1. Sr5Ti4O13 (Ruddlesden-Popper), vanishing stress tensor: HSE06 on r2SCAN+rVV10 geometries (remark: not checked against measurements) energy relative to 4 perovskite SrTiO3 + 1 rock-salt SrO -255.7 meV per formula unit